gaseous Zn2(C9H18NO)2(Et)2 in the saturated vapor over solid Zn2(C9H18NO)2(Et)2 (C9H18NO has SMILES CC1(C)CCCC(C)(C)N1[O-]), molecular crystal, space group P-1, 1 formula unit per primitive cell, an ordered model of a disordered crystal by PBE0-D4//rev-vdW-DF2 (remark: the same calculation in rev-vdW-DF2 missed its lab check on differences between like compounds; melting and decomposition are ignored; this method overstates metal-organics' vapor pressures, on average over tenfold) → molar fraction at a saturation vapour pressure of 1 Torr 1
gaseous CuC3F5O2 in the saturated vapor over solid Cu4(C3F5O2)4 (C3F5O2 has SMILES O=C([O-])C(F)(F)C(F)(F)F), molecular crystal, P-1, Z = 2 (primitive cell), ordered model of the disordered structure by rev-vdW-DF2 (remark: this method missed its lab check on differences between like compounds; melting and decomposition are ignored; this method overstates metal-organics' vapor pressures, on average over tenfold; the crystal's bond lengths may be wrong, to judge by measurements; a very soft mode may overstate the entropy and pressure; this functional's sublimation energies depend on the pseudopotentials) → molar fraction at a saturation vapour pressure of 1 Torr 2.4e-17
gaseous HgI2 in the saturated vapor over solid HgI2, layered crystal, P42/nmc, 8 formula units in the primitive cell by rev-vdW-DF2 (remark: this method missed its lab check on differences between like compounds; melting and decomposition are ignored; this functional's sublimation energies depend on the pseudopotentials) → molar fraction at a saturation vapour pressure of 1 Torr 1
gaseous Cd2Br4 in the saturated vapor over solid CdBr2, layered crystal, P63mc, 2 formula units in the primitive cell by rev-vdW-DF2 (remark: this method missed its lab check on differences between like compounds; melting and decomposition are ignored; this functional's sublimation energies depend on the pseudopotentials) → molar fraction at a saturation vapour pressure of 1 Torr 0.0028
gaseous CuC5F6HN2 in the saturated vapor over solid Cu3(C5HF6N2)3 (C5HF6N2 has SMILES FC(F)(F)c1cc(C(F)(F)F)[n-]n1), molecular solid, P-1, 2 f.u. per primitive cell by r2SCAN+rVV10//rev-vdW-DF2 (remark: the same calculation in rev-vdW-DF2 missed its lab check on differences between like compounds; melting and decomposition are ignored; a very soft mode may overstate the entropy and pressure) → molar fraction at a saturation vapour pressure of 1 Torr 6.1e-16
gaseous Be2Cl4 in the saturated vapor over solid BeCl2, extended framework, space group I41/acd, primitive cell containing 16 formula units by r2SCAN-D4//rev-vdW-DF2 (remark: the same calculation in rev-vdW-DF2 missed its lab check on differences between like compounds; melting and decomposition are ignored) → molar fraction at a saturation vapour pressure of 1 Torr 0.41